First-principles data

rhombohedral ordered Hg0.25Cd0.75Te0.25Se0.75 (R3m, No. 160) by PBE0-1/3 → volume 30.3 Å³ per atom
monoclinic ordered In0.25Al0.125Ga0.625P0.75As0.25 (Pm, No. 6), lattice fixed to that of In2AlGa5P6Sb2 by DFT-r2SCAN → mean distance to the nearest neighbour 2.449 Å, mean distance from the As site to its 4 nearest neighbours 2.499 Å
monoclinic ordered Ga0.625Al0.375As (Cm, No. 8), under an applied pressure of 8 GPa by DFT-r2SCAN → longest distance from As to its first shell of neighbours 2.395 Å, change in volume -8.503 %
MgAl2PbO6 (R3) by optPBE-vdW → bulk modulus 164 GPa